First-principles data

At the SCAN+rVV10 level, the (110) face of ScTi2Sb (Cmcm) (7.8 Å film) shows a workfunction of 3.70 eV.